First-principles data

orthorhombic InGa2YSc2N6 (Amm2)
functional: PET-OMat-S (machine-learned potential)
formation enthalpy: -0.87 eV atom⁻¹

LaCu2Au (Cmcm)
functional: r2SCAN
formation enthalpy: -0.33 eV atom⁻¹

tetragonal Ru2PtNiAl4 (P4/mmm)
functional: PBEsol
formation enthalpy: -0.80 eV atom⁻¹

monoclinic Mg3Al2SiO8 (Cm)
functional: HSE06
formation enthalpy: -2.82 eV atom⁻¹